formula & space group & theory & theoretical band gap [eV] \\
\hline
InGaAl2P4 & I-42m & r2SCAN+rVV10 & 1.89 \\
CsSbF6 & P63/mmc & HSE06 & 8.14 \\
NaTl2VS4 & I-42m & HSE06 & 2.51 \\
Ni$_{9}$O$_{10}$ & C2/m & r2SCAN+U & 0.17 \\
ordered Li$_{3}$Sb$_{0.4}$As$_{0.6}$ & Cmcm & r2SCANh & 1.32 \\
spinel ZnGa$_{2}$O$_{4}$ & - & HSE06 & 4.39 \\
LiCuCl$_{2}$ & P6$_{3}$/mmc & HSE06 & 4.56 \\
SrThN2 & R-3m & HSE06 & 1.87 \\